DFT results

Within LDA, ordered ZnSe0.5Te0.5 [R3m] (under uniaxial strain of +2% in the [0001] direction) is found to have an elastic strain energy of 2.869 meV per atom and a longitudinal stress in uniaxial tension (+) or compression (−) of 1.882 GPa.
Cd2SSe [R3m] (R3m order with 38% unlike pairs) was studied in PBE, where its volume equals 28 Å^3/atom.
Within PBEsol, Sn4Ge3Si5 [Cm] (at 8 GPa) is found to have a volume of 24 Å^3/atom.
TiTaNi2Si4 [P2/m] was studied in PBE, where its volumetric mass density equals 6.923 g/cm^3, its ⟨dNN⟩ equals 2.440 angstrom, its lattice parameter a equals 4.504 angstrom, its unit-cell parameter b equals 3.458 angstrom, its c equals 7.062 angstrom and its conventional-cell β equals 90.24 °.
TiNb2MoN4 [P2/m] was studied in PET-OMat-S (machine-learned potential), where its lowest optical phonon frequency at Γ (imaginary shown as negative) equals 37.74 cm^-1.
ordered Na0.8Li0.2F [R-3m] (under uniaxial strain of -0.5% in the [0001] direction) was studied in SevenNet-l3i5 (machine-learned potential), where its volume equals 12 Å^3/atom.
Within PBE, TbCoIn2Ga2 [Cmcm] is found to have a lattice parameter a of 4.361 angstrom, a unit-cell parameter b of 16.13 angstrom and a c of 6.865 angstrom.
Fe2Co5 [I4/mmm] (-1.5% biaxial strain in the (001) plane) was studied in r2SCAN, where its theoretical band gap equals 0.0 eV.